First-principles data

unsupported 8-cation-layer ZrO2 (-101) slab cleaved from the monoclinic P21/c phase, with 3 × (O replaced by NH) on each face per 35 Å² cell | r2SCAN+rVV10 (remark: not checked against measurements; sensitive to the arrangement of H; the k-mesh can miss a band edge) | electron affinity from the bulk CBM, averaged over both surfaces 1.32 eV